Computed values

Formula & Symmetry & Case & Method & Average nearest-neighbor outward relaxation at the defect site [Å] & max. displacement of host atoms [Å] \\
\hline
Cu2ZnSnS4 & I-4, #82 & neutral vacant Zn site (Va_Zn), 32-atom simulation cell & r2SCAN meta-GGA & -0.056 & 0.101 \\
Ga4Te2SeS & P3m1, #156 & neutral S antisite on the Se site (S_Se), 32-atom simulation cell & PBE+D3(BJ) & -0.043 & 0.043 \\
AgHf2Sb3 & P-4m2, #115 & neutral vacant Ag site (Va_Ag), 24-atom simulation cell & DFT (PBEsol) & -0.052 & 0.092 \\
Sc2InGaO6 & R3, #146 & neutral vacant Ga site (Va_Ga), 40-atom simulation cell & DFT (PBEsol) & 0.237 & 0.326 \\